DFT results

[HSE06 on r2SCAN geometries] 4H-SiC:V (P63mc, [V] = 1.3×10²¹ cm⁻³, 2.78% of Si sites), neutral dopant in a periodic supercell, quasi-cubic site with 4 C neighbors, undoped r2SCAN lattice parameters, C_s site symmetry, without SOC (remark: not checked against measurements; another form is close in energy, and other methods may prefer it): second-lowest minority-spin V d conduction-band level, mean energy above the VBM = 4.97 eV, bottom of the second-lowest minority-spin V d level in the conduction band above the valence band edge = 4.80 eV, top of the second-lowest minority-spin V d state within the conduction band, measured from the VBM = 5.04 eV, fractional occupancy of the second-lowest V d-derived level in the conduction band, minority spin = 0.0 %, V character of the second-lowest minority-spin V-d level in the CB = 39 %